With r2SCAN, we obtain for CuAgAl (C2/m, monoclinic) a width of hyperbolic range of 0.00 eV and a mean interband ε2 from 800 to 2500 nm of 18.

Calculations on La₂Ir (Pnma, orthorhombic) with r2SCAN yield a width of hyperbolic range of 0.00 eV and a mean interband ε2 from 800 to 2500 nm of 37.